First-principles data

At the HISS level, Al on the Ge site in α-quartz germanium dioxide [P3₁21] (net spin 1 μB at charge 0 and 0 μB at charge -1) (remark: the carrier changes its orbital on the way; such barriers missed their lab check, and real ones can be far lower) shows a classical activation energy for electron capture at charge 0, from the CC diagram of 1.39 eV, a Marcus activation energy for electron capture by the defect in charge state 0 of 1.92 eV and an E_b (Marcus), hole capture, q = -1 of 0.08 eV.

At the DFT-r2SCAN level, vacancy-assisted Zr migration in hexagonal hafnium diboride [P6/mmm] (on Hf's site, paired with a vacancy of Hf) shows a net Bader charge of the Zr atom in the transition state of 1.68 e, a transition-state zirconium magnetic moment of 0 μ_B, a transition-state relaxation volume of 4.7 Å³, a d_min(Zr-B) at the TS of 2.50 Å and a d_min(Zr-Hf) at the TS of 3.10 Å.

At the r2SCAN on HSE06 geometries level, a defect pair of B on the Si site and Hf on the Si site in beta-silicon nitride [P6₃/m] (charge 0, spin 1/2, about Cs symmetry, nucleus: Si with 4 N at 1.73 to 1.75 Å, 3.31 Å from the atom with the most spin, mean of 2 alike) (remark: the isotropic part lacks core polarization) shows an A_iso(²⁹Si) of 4.04 MHz and an anisotropic part b of the silicon-29 hyperfine interaction (where A∥ = a + 2b) of -0.41 MHz.

According to transition-state theory with Eckart tunneling on PBE0-D3(BJ)//ωB97X-D3(BJ), the gas-phase protolysis SiH3N(CH3)2 + H2O2 → SiH2(N(CH3)2)(OOH) + H2 (remark: the same calculation in ωB97M-V missed its lab check on rates) has a log₁₀ of the second-order rate constant (cm³ molecule⁻¹ s⁻¹) in the infinite-pressure limit at 100 °C of -31.1, a log₁₀ of the second-order rate constant (cm³ molecule⁻¹ s⁻¹) in the infinite-pressure limit at 200 °C of -27.7, a log₁₀ of the second-order rate constant (cm³ molecule⁻¹ s⁻¹) in the infinite-pressure limit at 300 °C of -25.4 and a log₁₀ of the second-order rate constant (cm³ molecule⁻¹ s⁻¹) in the infinite-pressure limit at 400 °C of -23.7.

At the HSE06 ΔSCF level, a Zn atom (bonded to 3 O at 1.94 to 2.05 Å and 1 N at 2.21 Å; bonded to the added N; 0.3 Å into the amorphous InGaZn4O7 from the interface) at an O vacancy with 2 N in place of 2 O beside it (charge +5; spin moment 1 μB; 0.9 Å into the amorphous Al2O3 from the interface) in a stack of bilayer of a-Al₂O₃ on top of a-InGaZn₄O₇ (remark: atoms' shifts narrowly missed their lab check; one small model of the interface; the mean of any spin-split line; includes a wider rearrangement of the stack; atoms move off their sites) shows a Zn 2p BE shift (reference: mean peak position inside the amorphous InGaZn₄O₇, defect absent) of 1.72 eV.

According to PBEsol at r2SCAN's lattice, the H interstitial in cuprite (cuprous oxide) (charge +1, Cs symmetry, local vibrational mode: the 2nd highest of 6 found about its light atoms, a bend or wag of H across its bond to O) (remark: the structure may be metastable in r2SCAN) has a harmonic frequency of 807 cm⁻¹.

According to DD-r2SCAN, Ti on the Y site in C-type yttrium oxide (on the Y site with 6 O neighbours at a mean 2.28 Å, net spin 0 μB at charge +1 and 1 μB at charge 0) has a generalised configuration coordinate offset ΔQ between the +1 and 0 charge states of 1.63 amu^½ Å and a largest shift in atomic position between the relaxed +1 and 0 charge states of 0.14 Å.

According to transition-state theory with Eckart tunneling on CCSD(T)//ωB97X-D3(BJ), the gas-phase protonolysis AlH(CH₃)₂ + (CH₃)₂NNH₂ → AlH(CH₃N(CH₃)NH)(CH₃) + CH₄ (remark: the same calculation in ωB97M-V missed its lab check on rates) has a log₁₀ of the second-order rate constant (cm³ molecule⁻¹ s⁻¹) in the infinite-pressure limit at 100 °C of -17.4, a log₁₀ of the second-order rate constant (cm³ molecule⁻¹ s⁻¹) in the infinite-pressure limit at 200 °C of -17.0, a log₁₀ of the second-order rate constant (cm³ molecule⁻¹ s⁻¹) in the infinite-pressure limit at 300 °C of -16.7 and a log₁₀ of the second-order rate constant (cm³ molecule⁻¹ s⁻¹) in the infinite-pressure limit at 400 °C of -16.5.